First-principles data

| Formula | System | Functional | Remark | Result |
|---|---|---|---|---|
| the aqueous equilibrium [Sb(OH)4]⁻ + C2H2O4 ⇌ [Sb(C2O4)(OH)2]⁻ + 2 H2O | ligand, in any protonation state: oxalate | LC-ωPBE-D3(BJ)/SMD//B3LYP-D4 with no outer waters | not checked against measurements, and ωB97M-V/SMD's mean absolute error on binding constants is 8.1 log units | log_10 K (25 °C) 20.4 |
| reaction of [Ti(OH)4(H2O)2] with C6H9N3O2 in water to give [Ti(C6H8N3O2)(OH)3] and 3 H2O | ligand, in any protonation state: L-histidinate | PBE0-D3(BJ)/SMD//B3LYP-D4 with 12 explicit outer waters | not checked against measurements, and ωB97M-V/SMD's mean absolute error on binding constants is 1.8 log units | log_10 K (25 °C) 9.6 |
| complexation reaction [TaO(OH)3(H2O)2] + HF ⇌ [TaF(OH)4(H2O)] + H2O in aqueous medium | - | DLPNO-CCSD(T)/CBS//B3LYP-D4 plus ωB97M-V/SMD solvation with no outer waters | not checked against measurements, and ωB97M-V/SMD's mean absolute error on binding constants is 8.1 log units | log_10 K (25 °C) 6.2 |
| reaction of [Ti(OH)4(H2O)2] with C5H2F6O2 in water to give [Ti(C5HF6O2)(OH)3(H2O)] and 2 H2O | ligand, in any protonation state: hexafluoroacetylacetonate | ωB97M-V/SMD//B3LYP-D4 with no outer waters | not checked against measurements, and ωB97M-V/SMD's mean absolute error on binding constants is 8.1 log units | log_10 K (25 °C) 11.2; standard reaction free energy ΔG° at 25 °C -63.9 kJ mol⁻¹ |
| aqueous equilibrium [SbF3(OH)]⁻ + HF ⇌ [SbF4(H2O)]⁻ | - | PBE0-D3(BJ)/SMD//B3LYP-D4 with no outer waters | not checked against measurements, and ωB97M-V/SMD's mean absolute error on binding constants is 8.1 log units | log_10 K (25 °C) 3.1 |
| the aqueous equilibrium [MoO(O2)2(H2O)2] + H2O2 ⇌ [MoO(H2O2)(O2)2(H2O)] + H2O | ligand, in any protonation state: peroxide | ωB97M-V/SMD//B3LYP-D4 with 12 explicit outer waters | not checked against measurements, and ωB97M-V/SMD's mean absolute error on binding constants is 1.8 log units | log_10 K (25 °C) -2.7; standard reaction free energy ΔG° at 25 °C 15.4 kJ mol⁻¹ |
| [HfF2(OH)4]²⁻(aq) + HF(aq) ⇌ [HfF3(OH)3]²⁻(aq) + H2O | - | ωB97M-V/SMD//B3LYP-D4 with 12 explicit outer waters | not checked against measurements, and ωB97M-V/SMD's mean absolute error on binding constants is 1.8 log units | log_10 K (25 °C) 8.8; standard reaction free energy ΔG° at 25 °C -50.0 kJ mol⁻¹ |
| aqueous equilibrium [TiO(H2O)5]²⁺ + Cl⁻ + H⁺ ⇌ [TiCl(OH)(H2O)4]²⁺ + H2O | - | DLPNO-CCSD(T)/CBS//B3LYP-D4 plus ωB97M-V/SMD solvation with no outer waters and a literature proton hydration energy | not checked against measurements, and ωB97M-V/SMD's mean absolute error on binding constants is 8.1 log units | log_10 K (25 °C) -7.0 |
| ligand exchange [Sn(OH)6]²⁻ + C3H4O4 → [Sn(C3H2O4)(OH)4]²⁻ + 2 H2O in water | ligand, in any protonation state: malonate | r2SCAN-D4/SMD//B3LYP-D4 with 12 explicit outer waters | not checked against measurements, and ωB97M-V/SMD's mean absolute error on binding constants is 1.8 log units | log_10 K (25 °C) 9.3 |
| complexation reaction [B(OH)3] + C2H5NO2 ⇌ [B(C2H4NO2)(OH)2] + H2O in aqueous medium | ligand, in any protonation state: glycinate | PBE0-D3(BJ)/SMD//B3LYP-D4 with no outer waters | not checked against measurements, and ωB97M-V/SMD's mean absolute error on binding constants is 8.1 log units | log_10 K (25 °C) -1.3 |
| aqueous equilibrium [WO3(OH)]⁻ + C2H5NO2 ⇌ [WO2(C2H4NO2)(OH)2]⁻ | ligand, in any protonation state: glycinate | LC-ωPBE-D3(BJ)/SMD//B3LYP-D4 with no outer waters | not checked against measurements, and ωB97M-V/SMD's mean absolute error on binding constants is 8.1 log units | log_10 K (25 °C) 3.5 |
| [WO4]2- + C2H2O4 = [WO2(C2O4)(OH)2]2- (aqueous) | ligand, in any protonation state: oxalate | r2SCAN-D4/SMD//B3LYP-D4 with no outer waters | not checked against measurements, and ωB97M-V/SMD's mean absolute error on binding constants is 8.1 log units | log_10 K (25 °C) 15.9 |
| the aqueous equilibrium [Hf(OH)4(H2O)2] + H3PO4 ⇌ [Hf(HPO4)(OH)2(H2O)3] + H2O | ligand, in any protonation state: phosphate | ωB97M-V/SMD//B3LYP-D4 with 12 explicit outer waters | not checked against measurements, and ωB97M-V/SMD's mean absolute error on binding constants is 1.8 log units | log_10 K (25 °C) 9.5; standard reaction free energy ΔG° at 25 °C -54.1 kJ mol⁻¹ |
| [MoO2(PO4)(OH)(H2O)]2- + H3PO4 = [MoO2(HPO4)(H2PO4)(OH)(H2O)]2- (aqueous) | ligand, in any protonation state: phosphate | ωB97M-V/SMD//B3LYP-D4 with 12 explicit outer waters | not checked against measurements, and ωB97M-V/SMD's mean absolute error on binding constants is 1.8 log units | log_10 K (25 °C) 4.4; standard reaction free energy ΔG° at 25 °C -25.0 kJ mol⁻¹ |
| complexation reaction [Hf(H3SiO4)(OH)3(H2O)2] + H4SiO4 ⇌ [Hf(H3SiO4)2(OH)2(H2O)2] + H2O in aqueous medium | ligand, in any protonation state: silicate | ωB97M-V/SMD//B3LYP-D4 with 12 explicit outer waters | not checked against measurements, and ωB97M-V/SMD's mean absolute error on binding constants is 1.8 log units | log_10 K (25 °C) 4.7; standard reaction free energy ΔG° at 25 °C -26.7 kJ mol⁻¹ |
| the aqueous equilibrium [Hf(OH)4(H2O)2] + C5H8O2 ⇌ [Hf(C5H7O2)(OH)3(H2O)] + 2 H2O | ligand, in any protonation state: acetylacetonate | PBE0-D3(BJ)/SMD//B3LYP-D4 with no outer waters | not checked against measurements, and ωB97M-V/SMD's mean absolute error on binding constants is 8.1 log units | log_10 K (25 °C) 9.7 |
| reaction of [WO2(OH)2(H2O)2] with C4H6O6 in water to give [WO(C4H4O6)(OH)2(H2O)] and 2 H2O | ligand, in any protonation state: L-tartrate | ωB97M-V/SMD//B3LYP-D4 with 12 explicit outer waters plus a DLPNO-CCSD(T) correction found without them | not checked against measurements, and ωB97M-V/SMD's mean absolute error on binding constants is 1.8 log units | log_10 K (25 °C) 0.9 |
| the aqueous equilibrium [Ge(OH)5]⁻ + Cl⁻ + H⁺ ⇌ [GeCl(OH)4]⁻ + H2O | - | PBE0-D3(BJ)/SMD//B3LYP-D4 with no outer waters and a literature proton hydration energy | not checked against measurements, and ωB97M-V/SMD's mean absolute error on binding constants is 8.1 log units | log_10 K (25 °C) 13.7 |
| the aqueous equilibrium [WO3(OH)]⁻ + C6H6O2 ⇌ [WO2(C6H4O2)(OH)(H2O)]⁻ | ligand, in any protonation state: catecholate | r2SCAN-D4/SMD//B3LYP-D4 with no outer waters | not checked against measurements, and ωB97M-V/SMD's mean absolute error on binding constants is 8.1 log units | log_10 K (25 °C) 5.1 |
| [Hf(O2)(OH)4(H2O)]²⁻(aq) + H2O2(aq) ⇌ [Hf(HO2)(O2)(OH)3(H2O)]²⁻(aq) + H2O | ligand, in any protonation state: peroxide | ωB97M-V/SMD//B3LYP-D4 with no outer waters | not checked against measurements, and ωB97M-V/SMD's mean absolute error on binding constants is 8.1 log units | log_10 K (25 °C) 2.3; standard reaction free energy ΔG° at 25 °C -12.9 kJ mol⁻¹ |
| aqueous equilibrium [Hf(OH)2(H2O)6]²⁺ + Cl⁻ + H⁺ ⇌ [HfCl(OH)(H2O)6]²⁺ + H2O | - | DLPNO-CCSD(T)/CBS//B3LYP-D4 plus ωB97M-V/SMD solvation with no outer waters and a literature proton hydration energy | not checked against measurements, and ωB97M-V/SMD's mean absolute error on binding constants is 8.1 log units | log_10 K (25 °C) 7.9 |
| the aqueous equilibrium [TaO(OH)3(H2O)2] + HSO4⁻ + H⁺ ⇌ [Ta(SO4)(OH)3(H2O)2] + H2O | ligand, in any protonation state: sulfate | r2SCAN-D4/SMD//B3LYP-D4 with 12 explicit outer waters | not checked against measurements, and ωB97M-V/SMD's mean absolute error on binding constants is 1.8 log units | log_10 K (25 °C) 2.5 |
| reaction of [WO2(OH)2(H2O)2] with C6H8O7 in water to give [WO(C6H6O7)(OH)2] and 3 H2O | ligand, in any protonation state: citrate | r2SCAN-D4/SMD//B3LYP-D4 with 12 explicit outer waters | not checked against measurements, and ωB97M-V/SMD's mean absolute error on binding constants is 1.8 log units | log_10 K (25 °C) 4.8 |
| substitution step from [MoO3(OH)]⁻ to [MoO3(C2H4NO2)]⁻ in water (C2H5NO2 consumed, H2O released) | ligand, in any protonation state: acetohydroxamate | LC-ωPBE-D3(BJ)/SMD//B3LYP-D4 with no outer waters | not checked against measurements, and ωB97M-V/SMD's mean absolute error on binding constants is 8.1 log units | log_10 K (25 °C) 2.1 |